Computed values

| crystal | symmetry | system | method | remark | result |
|---|---|---|---|---|---|
| Co(EtCp)2 adsorbed on Si-terminated CoSi2(111) precovered with 16.1 Si per nm² | - | 1.49 nm² cell | r2SCAN+rVV10//rev-vdW-DF2 | the same calculation in rev-vdW-DF2 missed its lab check on clean surfaces; includes a transfer of charge that depends on the cell, and is probably overstated; it binds differently on the clean surface | change in adsorption energy relative to the clean surface (positive = weaker binding) 0.20 eV |
| Cu (copper) | #225 | ordered alloy with Ge substituting for 1 of 16 Cu atoms, neutral Cu15Ge cell of symmetry Im-3m, in tension along [110], other stresses relaxed | DFT (r2SCAN) | - | transverse strain ε⊥ orthogonal to [001] and the load under an applied tensile strain of 1% 0.1 %; transverse strain ε⊥ orthogonal to [001] and the load under an applied tensile strain of 2.5% 0.4 %; transverse strain ε⊥ orthogonal to [001] and the load under an applied tensile strain of 5% 0.9 %; transverse strain ε⊥ orthogonal to [001] and the load under an applied tensile strain of 6.2% 1.2 %; transverse strain ε⊥ orthogonal to [001] and the load under an applied tensile strain of 7.5% 1.7 %; transverse strain ε⊥ orthogonal to [001] and the load under an applied tensile strain of 8.1% 1.9 % |